Computed values

Compound	Space group	Case	Method	Remark	Result
SnTa$_{2}$O$_{6}$	C2/c	Cl$_{\mathrm{O}}$ defect, Wyckoff position 8f (0.07, 0.08, 0.59)	r²SCAN with HSE06 band edges	-	ZPL energy for hole capture by the 0 charge state 2.56 eV; Franck-Condon shift d$_{FC}$ for capture of a hole by a center of charge 0 0.81 eV; average vibrational quantum for hole capture by a center of charge 0 74 meV; lower bound on the HR factor for hole capture at charge 0 10.9; classical energy barrier for hole capture by multiphonon emission at charge 0 0.95 eV; peak emission energy E$_{em}$ for hole capture at charge 0 (if radiative) 1.75 eV
CaYPd$_{4}$In$_{2}$	P$\bar{6}$m2	(10$\bar{1}$0) face, 2 In termination above YPd$_{2}$	r²SCAN	-	workfunction 3.92 eV
Nb$_{3}$Ga$_{2}$	P4/mbm	V$_{\mathrm{Nb}}^{×}$ defect, Wyckoff position 4h (0.18, 0.68, 0.5), in the Nb-rich limit	r²SCAN	-	energy of formation 3.42 eV
SmIrSb	Pnma	(001) face, Sm termination above IrSb	r²SCAN	-	perpendicular relaxation of the outermost samarium atoms away from the slab's central plane -0.24 angstrom
Heusler YPd$_{2}$Sn	-	(111) face, Y termination above Pd	r²SCAN	-	workfunction 2.57 eV
CdI2-type magnesium iodide	-	(10$\bar{1}$0) face, I termination above Mg	r²SCAN+rVV10	-	perpendicular relaxation of the outermost iodine atoms away from the slab's central plane 0.22 angstrom
K$_{2}$TiF$_{5}$	Pnma	(101) face, 2 K termination above KF$_{2}$	r²SCAN+U	-	on-site magnetic moment μ of the outermost Ti atoms 0.70 μ_B
indium formate (C$_{3}$H$_{3}$InO$_{6}$)	P6$_{3}$	V$_{\mathrm{O}}$ defect, Wyck. 6c, x/a = 0.15, y/b = 0.54, z/c = 0.93	DD-RSH-CAM	-	(2+/0) transition level above the valence band 4.43 eV; (2+/0) transition level below the conduction band 5.50 eV
Ca6GaN5	P63/mcm	Fe on Ga's site	r²SCAN with HSE06 band edges	further charges may be stable	number of unpaired electrons (q = +2) 1; number of unpaired electrons (q = +1) 2
Ga$_{2}$GeSe	I$\bar{4}$2d	Ge$_{\mathrm{Ga}}$ defect	r²SCAN with HSE06 band edges	-	(+/0) donor level above the valence band 1.14 eV; (+/0) donor level below the conduction band 0.06 eV
Y$_{4}$PtGa$_{3}$	Imm2	(101) face, Y termination above Ga, Y and Ga	r²SCAN	-	workfunction 2.91 eV
SrMnF$_{4}$	I4$_{1}$/a	(001) face, 2 F termination above SrMn	r²SCAN+U	-	height of occupied surface states above the valence-band maximum (VBM) 0.48 eV; mean in-plane tensile surface stress 0.3 N/m
corundum aluminum oxide	-	calcium–vacancy pair moving on the aluminum sublattice, -4 charge state	HSE06	2 of the search's elastic bands or relaxations gave no result, which could hide a lower path; The guest and the vacancy have formal charges of one sign, so they may repel, and be kept together only by the definition	migration energy for two-dimensional diffusion in the (0 0 1) plane 2.52 eV; highest solute-jump saddle-point energy E$_{sp}$ 2.51 eV
Sr$_{4}$Hf$_{3}$O$_{10}$	I4/mmm	(100) face, Sr$_{4}$Hf$_{3}$O$_{10}$ termination above Sr$_{4}$Hf$_{3}$O$_{10}$, from the bulk band edges	r²SCAN	-	ionisation energy 4.71 eV
Mo0.5Ta0.5B	Cmcm	random alloy	r²SCAN	-	enthalpy of mixing 1.9 meV per atom; symmetric Margules parameter W 0.015 eV per shared site; calculated density 11.52 g/cm³; unit-cell volume increase over the Vegard value 0.0 %
HgSn$_{2}$As$_{2}$	R$\bar{3}$m	-	r²SCAN+rVV10	-	vertical distance between the top and bottom atoms of a layer 6.70 angstrom; layer strain upon isolation from the bulk 0.0 %; bulk interlayer spacing 9.06 angstrom; closest interlayer contact distance 3.23 angstrom